compound, space group, system, theory, hole mass (harmonic mean over directions) [m_e]
C4HN5, P2_1/c, +1.5% uniaxial strain parallel to [100], r2SCAN+D3(BJ), 5.907